First-principles data

GaAlO3 (P-1), Cd substituting for Al, 1 in 6; PBE+D3(BJ) (remark: doubtful: it includes the strain energy of another functional's geometry); substitution energy 6.94 eV
NaAgSc2Te3Se (P4/mmm); GGA-PBEsol; density of states within about 0.4 eV of the Fermi level 0.289 states/eV per atom
LaYH2O4 (Pm, #6), neutral O monovacancy (V_O) (site 1 of 4), 32-atom cell, from the pure elements; GGA-PBEsol; formation energy 6.73 eV
BN (P-6m2); rev-vdW-DF2; lattice constant a 2.511 Å; lattice constant c 6.476 Å; density 2.332 g/cm³; mean distance to the nearest neighbour 1.449 Å; mean distance from B to its 3 nearest neighbours 1.449 Å; vs measured: a = 2.504, c = 6.674 Å (α-BN, graphite type); BN (cubic, zincblende, F-43m): density = 3.48 g/cm³ (theoretical density)